* tetragonal SnCaS2F (P4/nmm): r2SCAN+rVV10 ε′(633 nm) 2.9, imaginary part of the relative permittivity at 633 nm 1.8
* monoclinic Al5Ca2 (C2/m): r²SCAN ε′(633 nm) -2.9, imaginary part of the relative permittivity at 633 nm 30
* orthorhombic Ga3IrSc2 (Fmmm): r²SCAN ε′(633 nm) 4.6, imaginary part of the relative permittivity at 633 nm 23
* tetragonal Ga2Cu4MnSc (P4/mmm): r²SCAN ε′(633 nm) -5.0, imaginary part of the relative permittivity at 633 nm 16
* tetragonal Sn4ZnRh (I4/mcm): r²SCAN ε′(633 nm) -0.94, imaginary part of the relative permittivity at 633 nm 30
* kagome Bi5Ti3Cs: r2SCAN+rVV10 ε′(633 nm) 6.3, imaginary part of the relative permittivity at 633 nm 8.4
* monoclinic Ir3Ru2Ni (P2_1/m): r²SCAN ε′(633 nm) -28, imaginary part of the relative permittivity at 633 nm 44
* Sr6Pd2Au (P-31m): r²SCAN ε′(633 nm) -8.5, imaginary part of the relative permittivity at 633 nm 9.4
* hexagonal AlCu3Sc2 (P6_3/mmc): r²SCAN ε′(633 nm) -4.9, imaginary part of the relative permittivity at 633 nm 16
* orthorhombic In2MgBaGe (Imm2): r²SCAN ε′(633 nm) 4.7, imaginary part of the relative permittivity at 633 nm 21
* rhombohedral Pt8Sr3Ba (R3m): r²SCAN ε′(633 nm) -7.4, imaginary part of the relative permittivity at 633 nm 25
* rhombohedral Al2GaAg (R-3m): r²SCAN ε′(633 nm) -24, imaginary part of the relative permittivity at 633 nm 38
* Tb2Al3Si2 (C2/m): r²SCAN ε′(633 nm) 5.0, imaginary part of the relative permittivity at 633 nm 28
* rhombohedral Rh4NiGe2 (R-3m): r²SCAN ε′(633 nm) -2.0, imaginary part of the relative permittivity at 633 nm 22
* tetragonal Cd2AuPtLa (I4mm): r²SCAN ε′(633 nm) -3.8, imaginary part of the relative permittivity at 633 nm 9.8
* monoclinic AuAg6Pt2 (C2/m): r²SCAN ε′(633 nm) -8.9, imaginary part of the relative permittivity at 633 nm 13